gaseous SbI3 | PBE0-D3(BJ) | Sb-I distance (centre to ligand) 2.716 Å | intrinsic atomic orbital charge on the central Sb 0.58 e | Bader charge on the central Sb 0.99 e
silicon impurity at the Σ5 (310)[001] symmetric tilt boundary in fcc aluminum, substitutional at Al site, 0.99 solute atoms/nm² | LAK + Landauer transport (remark: the same calculation in r2SCAN missed its lab check on pure metals' clean boundaries; may not be converged) | specific resistance added to the clean boundary's 0.006 fΩ m² | specific resistance 0.356 fΩ m² | mean electron reflection probability 33.4 % | Landauer conductance per area 0.9378 ×10¹⁵ S/m²
surface reaction H2O(ads) + O(ads) → 2 OH(ads) on Co/Si-terminated CoSi2(110) | rev-vdW-DF2 (remark: this method missed its lab check) | activation barrier from the separately adsorbed reactants 0.11 eV
an isolated pair of neutral Be and Os atoms, lowest electronic state found, spin-unrestricted | scalar-relativistic PBE0 (remark: unlike r2SCAN's) | net number of unpaired spins (1 Å apart) 0.00
the Σ59 (3 3 10)[1-10] symmetric tilt grain boundary in bcc Mo | PBEsol + Landauer transport (remark: the same calculation in r2SCAN missed its lab check) | specific resistance 0.890 fΩ m² | mean electron reflection probability 53.0 % | Landauer conductance per area 0.5952 ×10¹⁵ S/m²
the gas-phase dissociative electron attachment e⁻ + nPrOH → CH3CH2CHOH⁻ + H, parent molecule: 1-propanol | r2SCAN-D4//ωB97X-D3(BJ) (remark: not checked against measurements) | thermochemical threshold energy at 0 K 4.07 eV
reaction Ti(CH3)Cl3(g) + 5/2 [AlCl3]2(g) + 15/2 H2(g) → Al3Ti(s) + Al(CH3)Cl2(g) + AlCl(g) + 15 HCl(g) | r2SCAN+rVV10//rev-vdW-DF2 (remark: this method missed its lab check, putting depositions too far uphill) | electronic reaction energy 19.82 eV | reaction free energy with each gas at 1 bar (200 °C) 15.42 eV | reaction free energy with each gas at 1 bar (300 °C) 14.52 eV | reaction free energy with each gas at 1 bar (400 °C) 13.64 eV
Sn(NMe2)4 adsorbed on bare AlN(10-10), non-dissociative adsorption, θ = 0.59 nm⁻² | r2SCAN+rVV10 (remark: not checked against measurements; at best metastable, as a reacted form is lower in r2SCAN+rVV10) | adsorption energy (negative if bound) -5.32 eV
dissociation of adsorbed SiCl2N(CH3)2 into adsorbed N(CH3)2 and SiCl2 on the Si-terminated Mo3Si(110) surface | rev-vdW-DF2 | N-Si distance in the transition state (breaking bond) 2.80 Å | magnitude of the transition state's imaginary frequency (rigid slab) 102 cm-1 | net Bader charge on the adsorbate in the transition state -0.91 e | zero-point correction to the forward barrier -0.06 eV
elemental silicon, Si–B complex (Si_{i}–B_{Si}), charge 0, spin 1/2, about Cs symmetry, nucleus: B with 4 Si at 1.98 to 2.14 Å, part of the defect and with the most spin | PBEsol on HSE06 geometries (remark: this charge is never the stable one) | isotropic ¹¹B hyperfine coupling a 24.5 MHz | axial ¹¹B hyperfine coupling b (A∥ = a + 2b) 15.2 MHz | quadrupole coupling eQVzz/h of ¹¹B -1.23 MHz | net spin on the atom (in its Voronoi cell) 0.262 electrons
amorphous HfO2 surface bearing 6.7 OH groups per nm², reaction O-[C4H12NSi]* + HfI4 → O-HfI3* + [C4H12NSi]I at a full inhibitor layer of bis(dimethylamino)dimethylsilane (bound by SiMe2(NMe2)2 + H* → SiC4H12N* + C2H7N; 1.7 per nm²), 1.19 nm² supercell | HSE06-D3(BJ)//r2SCAN+rVV10 (remark: not checked against measurements; an unconfirmed saddle; one patch of a glass that a learned potential made) | transition-state energy (relative to the separated reactants) 0.87 eV | activation barrier (from the adsorbed state) 1.85 eV
reaction NbH2Cp2* → NbH2(Cp)* + (Cp)* on Si-terminated NbSi2(10-12) | rev-vdW-DF2 (remark: this method missed its lab check; a much lower path may exist; the saddle is mainly another motion than the bond's breaking) | activation barrier from the adsorbed reactant 1.91 eV
CHCHO adsorbed on Ni(111) | rev-vdW-DF2 | net Bader charge on the adsorbate -0.66 e | work function change on adsorption (one adsorbate per 0.85 nm²) -0.39 eV | highest harmonic wavenumber of the adsorbate 2936 cm-1
aqueous conversion of [Hf(C5H7O2)(OH)(H2O)4]²⁺ (pentagonal bipyramidal, singlet, ligand bound by 2 carbonyl O) to [Hf(C5H7O2)(OH)(H2O)5]²⁺ (dodecahedral, singlet, ligand bound by 2 carbonyl O), balanced by liquid water; ligand, in any protonation state: acetylacetonate | LC-ωPBE-D3(BJ)/SMD//B3LYP-D4 with no outer waters (remark: not checked against measurements) | standard Gibbs energy change at 25 °C 18.1 kJ/mol
gas-phase reaction e + SeO → O⁺ + Se + 2e | B2GP-PLYP-D3(BJ)//ωB97X-D3(BJ) (remark: not checked against measurements) | thermochemical threshold energy at 0 K 17.99 eV
gaseous MoSCl⁻, quintet, anion of: chlorosulfidomolybdenum | ωB97X-D3(BJ) | Hirshfeld charge on the Mo atom 0.08 e | Hirshfeld charge on the S atom -0.64 e | Hirshfeld charge on the Cl atom -0.44 e | Hirshfeld spin population on the Mo atom 3.79 | Hirshfeld spin population on the S atom 0.09 | Hirshfeld spin population on the Cl atom 0.12
ordered Hf0.5Zr0.5O2 (#2), As at the Zr position (As_{Zr}), atomically ordered alloy | DD-RSH-CAM (remark: this method missed its lab check) | transition level above valence band (+1/-1) 3.03 eV | transition level below conduction band (+1/-1) 3.48 eV
amorphous SiO2 with 4.1 OH groups per square nanometer, reaction O-H* + O-Si(nPr)(OMe)2* → (O)2Si(nPr)(OMe)* + MeOH (later ligand exchange; following O-H* + Si(nPr)(OMe)3 → O-Si(nPr)(OMe)2* + MeOH; the grafted Si is bonded to one O of the surface), 1.45 nm² surface cell | rev-vdW-DF2//r2SCAN+rVV10 (remark: not checked against measurements; one patch of a glass that a learned potential made) | reaction energy (to the separated products) 0.70 eV | reaction energy (to the adsorbed products, before desorption) 0.37 eV | desorption energy of the gaseous product 0.33 eV
amorphous In-Zn oxide (In:Zn = 1:5), Zn atom (neighbours O at 1.86, 1.93 and 1.96 Å; nearest metal Zn at 2.85 Å; 3.99 Å from the defect) at interstitial H (charge +1; as a hydroxyl; nearest metals Zn at 2.3 Å, Zn at 2.4 Å, Zn at 2.4 Å, Zn at 2.5 Å and Zn at 2.9 Å) | HSE06 ΔSCF on r2SCAN geometries (remark: not checked against measurements; a learned potential made the glass; includes a lasting rearrangement of the glass; without the cell's charged background, about 0.2 eV higher per unit of positive charge) | core-level Zn 2p binding-energy shift (relative to its element's mean in the defect-free film) 0.58 eV
HNEt2 adsorbed on hydroxylated monoclinic ZrO2(-111), with 4.5 bridging OH per nm², non-dissociative adsorption, θ = 0.75 nm⁻² | ωB97M-V//r2SCAN+rVV10 (remark: not checked against measurements) | adsorption energy (negative if bound) -1.45 eV
otherwise H-covered Ge(110), reaction SiH4(g) → SiH3* + H* (dissociative adsorption) at two bonded surface atoms (bare Ge and bare Ge), 1.36 nm² cell | transition-state theory on HSE06-D3(BJ)//r2SCAN+rVV10 with a ωB97M-V cluster correction (remark: r2SCAN+rVV10 missed its lab check on barriers) | log10 of the rate of crossing the barrier in s⁻¹ (from the gas at 1 Torr, per free site, 300 °C) -2.5 | log10 of the rate of crossing the barrier in s⁻¹ (from the gas at 1 Torr, per free site, 400 °C) -1.7 | log10 of the rate of crossing the barrier in s⁻¹ (from the gas at 1 Torr, per free site, 500 °C) -1.1 | log10 of the rate constant of crossing the barrier in s⁻¹ (from the adsorbed state, 300 °C) 3.5 | log10 of the rate constant of crossing the barrier in s⁻¹ (from the adsorbed state, 400 °C) 4.7 | log10 of the rate constant of crossing the barrier in s⁻¹ (from the adsorbed state, 500 °C) 5.6
a-GaZnO (Ga:Zn = 1:2), O atom (bonded to 1 Ga and 2 Zn; 2.84 Å from the defect) at an O vacancy holding one H (charge +1; as H on metal; the missing O was bonded to 2 Ga and 1 Zn; nearest metals Ga at 1.8 Å, Zn at 1.9 Å, Zn at 2.5 Å, Ga at 3.2 Å and Zn at 3.6 Å) | HSE06 on r2SCAN geometries (remark: such values missed their lab check; a learned potential made the glass; includes a lasting rearrangement of the glass) | quadrupole coupling C_Q of ¹⁷O 5.60 MHz
single Cr adatom on a free-standing pristine 1T-PtS2 monolayer | rev-vdW-DF2 on r2SCAN+rVV10 geometries (remark: not checked against measurements; assumes that the spin changes freely) | barrier to pass through the sheet from its deepest site 2.19 eV
gaseous ZnMe(NEt2), name: (diethylamido)(methyl)zinc | ωB97M-V//ωB97X-D3(BJ) | change in the cation's energy on relaxing from the neutral's geometry -0.18 eV